Simulation summary

Si3C2Ge in #156, under 4 GPa; rev-vdW-DF2; dilatation ΔV/V: -4.335 %